ωB97M-V//ωB97X-D3(BJ) gives the gas-phase dissociation Rh(hfac)(cod) → Rh(hfac) + cod (cod: 1,5-cyclooctadiene, hfac: hexafluoroacetylacetonato) (remark: not checked against measurements; a ground state's spin is unsure) a BDE at 0 K of 3.59 eV.
ωB97M-V//ωB97X-D3(BJ) gives the dissociation of gaseous GeCl3(O2CH) into GeCl3 and O2CH (remark: not checked against measurements) a BDE at 0 K of 3.83 eV.
r²SCAN-D4//ωB97X-D3(BJ) gives the gas-phase dissociation V(NH2)4 → V(NH2)3 + NH2 (remark: not checked against measurements) a BDE at 0 K of 3.41 eV.
B2GP-PLYP-D3(BJ)//ωB97X-D3(BJ) predicts that the gas-phase dissociation BH2(vinyl) → BH2 + C2H3 (remark: not checked against measurements) has a BDE at 0 K of 4.97 eV.
r²SCAN-D4//ωB97X-D3(BJ) gives the gas-phase dissociation ZnH(SMe) → ZnH + SMe (remark: not checked against measurements) a BDE at 0 K of 3.26 eV.
B2GP-PLYP-D3(BJ)//ωB97X-D3(BJ) predicts that the gas-phase dissociation GeMeI → GeMe + I (remark: not checked against measurements) has a BDE at 0 K of 2.93 eV.
B2GP-PLYP-D3(BJ)//ωB97X-D3(BJ) gives the gas-phase dissociation AuMe(C2H4) → AuMe + C2H4 (remark: not checked against measurements) a BDE at 0 K of 1.22 eV.
PBE0-D3(BJ)//ωB97X-D3(BJ) predicts that the gas-phase dissociation AcOtBu → (CH3)3COCO + CH3 (parent molecule: tert-butyl acetate) (remark: not checked against measurements) has a BDE at 0 K of 3.85 eV.
r²SCAN-D4//ωB97X-D3(BJ) predicts that the gas-phase dissociation HfF4(NHMe2) → HfF4 + HNMe2 (remark: not checked against measurements) has a BDE at 0 K of 1.19 eV.
B2GP-PLYP-D3(BJ)//ωB97X-D3(BJ) predicts that the gas-phase dissociation Hf(NH2)(NMe2)3 → Hf(NH2)(NMe2)2 + NMe2 (remark: not checked against measurements) has a BDE at 0 K of 4.15 eV.
ωB97M-V//ωB97X-D3(BJ) gives the gas-phase dissociation MoOCl(NEt2) → MoO(NEt2) + Cl (remark: not checked against measurements; a ground state's spin is unsure) a BDE at 0 K of 4.49 eV.
PBE0-D3(BJ)//ωB97X-D3(BJ) gives the gas-phase dissociation SiCl2(py) → SiCl(py) + Cl (py: pyridine) (remark: not checked against measurements) a BDE at 0 K of 3.98 eV.
r²SCAN-D4//ωB97X-D3(BJ) predicts that the dissociation of gaseous WCl5(OH) into WCl5 and OH (remark: not checked against measurements) has a BDE at 0 K of 3.11 eV.
ωB97M-V//ωB97X-D3(BJ) gives RuOBr → RuO + Br (gas phase) (remark: not checked against measurements; a ground state's spin is unsure) a BDE at 0 K of 3.05 eV.
B2GP-PLYP-D3(BJ)//ωB97X-D3(BJ) predicts that the gas-phase dissociation SnEtCl → SnCl + C2H5 (remark: not checked against measurements) has a BDE at 0 K of 2.15 eV.
CCSD(T)//ωB97X-D3(BJ) predicts that the dissociation of gaseous AsH(OH) into AsH and OH (remark: not checked against measurements) has a BDE at 0 K of 3.23 eV.
r²SCAN-D4//ωB97X-D3(BJ) gives the dissociation of gaseous BH(OH)2 into BH(OH) and OH (remark: not checked against measurements) a BDE at 0 K of 6.13 eV.
r²SCAN-D4//ωB97X-D3(BJ) gives the gas-phase dissociation Ru(PF3)3 → Ru(PF3)2 + PF3 (remark: not checked against measurements; a ground state's spin is unsure) a BDE at 0 K of 1.81 eV.
ωB97M-V//ωB97X-D3(BJ) predicts that the gas-phase dissociation GeMeF → GeMe + F (remark: not checked against measurements) has a BDE at 0 K of 5.45 eV.
B2GP-PLYP-D3(BJ)//ωB97X-D3(BJ) gives the dissociation of gaseous LaI2(OH) into LaI2 and OH (remark: not checked against measurements) a BDE at 0 K of 5.34 eV.
CCSD(T)//ωB97X-D3(BJ) predicts that the gas-phase dissociation GeMe3F → GeMe3 + F (remark: not checked against measurements) has a BDE at 0 K of 5.83 eV.
r²SCAN-D4//ωB97X-D3(BJ) gives CFBrI2 → CBrI2 + F (gas phase) (remark: not checked against measurements) a BDE at 0 K of 4.19 eV.
r²SCAN-D4//ωB97X-D3(BJ) gives the gas-phase dissociation Pd(hfac) → Pd + hfac (hfac: hexafluoroacetylacetonato) (remark: not checked against measurements) a BDE at 0 K of 3.40 eV.
CCSD(T)//ωB97X-D3(BJ) predicts that the gas-phase dissociation MgCl(SMe) → Mg(SMe) + Cl (remark: not checked against measurements) has a BDE at 0 K of 4.78 eV.
B2GP-PLYP-D3(BJ)//ωB97X-D3(BJ) gives the gas-phase dissociation SiH2(nBu) → SiH2 + nBu (remark: not checked against measurements) a BDE at 0 K of 2.64 eV.
ωB97M-V//ωB97X-D3(BJ) predicts that SiH2(NH2)2 → SiH(NH2)2 + H (gas phase) (remark: not checked against measurements) has a BDE at 0 K of 3.99 eV.
CCSD(T)//ωB97X-D3(BJ) predicts that AlHBr → AlBr + H (gas phase) (remark: not checked against measurements) has a BDE at 0 K of 1.50 eV.
CCSD(T)//ωB97X-D3(BJ) gives the gas-phase dissociation BEt2Cl → BEt2 + Cl (remark: not checked against measurements) a BDE at 0 K of 5.35 eV.
PBE0-D3(BJ)//ωB97X-D3(BJ) predicts that the gas-phase dissociation SnH3(tBu) → SnH2(tBu) + H (remark: not checked against measurements) has a BDE at 0 K of 3.08 eV.
ωB97M-V//ωB97X-D3(BJ) predicts that the gas-phase dissociation Mo(NtBu)Br → MoBr + NtBu (remark: not checked against measurements) has a BDE at 0 K of 4.44 eV.
PBE0-D3(BJ)//ωB97X-D3(BJ) gives the gas-phase dissociation AlH2(OEt) → AlH(OEt) + H (remark: not checked against measurements) a BDE at 0 K of 3.37 eV.
PBE0-D3(BJ)//ωB97X-D3(BJ) predicts that the dissociation of gaseous MnI(CO)3 into MnI(CO)2 and CO (remark: not checked against measurements; a ground state's spin is unsure) has a BDE at 0 K of 0.72 eV.